| Formula | Symmetry | Method | Unit-cell edge length a [Å] | c-axis lattice parameter [Å] | ρ [g/cm³] | Mean nearest-neighbor separation [Å] | lab value |
|---|---|---|---|---|---|---|---|
| yttrium orthoaluminate | #155 | DFT (PBE) | 5.379 | 13.94 | 4.674 | 2.025 | YAlO3 (orthorhombic perovskite, Pnma): density = 5.35 g/cm³ |